1. amorphous SiO2 with 4.1×10¹⁴ OH/cm², Mo(CO)6 adsorbed on a full inhibitor layer of 1,3-dimethylimidazol-2-ylidene (bound by IMe + H* → C5H9N2*; 0.7 per nm²), A = 1.45 nm², P = 10 Pa: transition-state theory on r2SCAN+rVV10 (remark: not checked against measurements; one patch of a glass that a learned potential made; the slab has a lower form; with estimated vibrations) common logarithm of the fraction of sites occupied by the intact molecule at equilibrium at 250 °C, disregarding reactions -7.0